First-principles data

MgInAl10 (space group C2/m) was studied in PBE, where its mean In–neighbor distance (12 nearest neighbors) equals 2.970 Å and its mean Mg–neighbor distance (12 nearest neighbors) equals 2.958 Å.
Within PBEsol, N substituting for C in Si2CGe (space group P63mc) (1 in 8) is found to have a lattice parameter a of 3.444 Å, a lattice constant c of 11.77 Å, an average nearest-neighbor distance at the 4-coordinate dopant site of 2.032 Å and an atomic volume change ΔΩ/Ω0 of 0.597 %.
Si2GeSn (space group P3m1) was studied in r²SCAN, where its average volume per atom equals 24.2 Å^3/atom.
GeSiCSn (space group R3m) was studied in PBE, where its DOS within ~0.2 eV of EF equals 0.044 states/eV per atom.